Computed values

Q: What does r2SCAN give for Cs2AuMnBr6 in I4/mmm?
A: The lattice constant a is 7.901 Å and the lattice constant c is 10.84 Å.

Q: What does r2SCAN give for GaPdSc in P-62m?
A: The density of states within about 0.2 eV of the Fermi level is 0.621 states/eV per atom.